Calculated properties

Boltzmann equation in PET-MAD, on a structure that the potential relaxed and DFT didn't gives AgLa6In3Te14 (P3) (temperature: 300) a mean relative phonon linewidth at 300 K (BTE, machine-learning potential) of 8.19 %.
Boltzmann equation in PET-OMat, on a structure that the potential relaxed and DFT didn't gives Cu3WO6 (Pa-3) (temperature: 300) a mean relative phonon linewidth at 300 K (BTE, machine-learning potential) of 5.58 %, a MLIP-BTE fraction of phonon thermal conductivity arising from intermode tunneling at 300 K of 25.05 %, a four-phonon scattering fraction for heat-carrying phonons at 300 K (BTE, MLIP) of 10.1 % and a phonon MFP at 50% of cumulative κL at 300 K from the Boltzmann transport equation with an MLIP of 56.8 nm.
Boltzmann equation in PET-OMat, on a structure that the potential relaxed and DFT didn't predicts that cubic NiO (temperature: 300) has a mean relative phonon linewidth at 300 K (BTE, machine-learning potential) of 2.20 %, a MLIP-BTE fraction of phonon thermal conductivity arising from intermode tunneling at 300 K of 1.00 %, a four-phonon scattering fraction for heat-carrying phonons at 300 K (BTE, MLIP) of 15.0 % and a phonon MFP at 50% of cumulative κL at 300 K from the Boltzmann transport equation with an MLIP of 156.0 nm.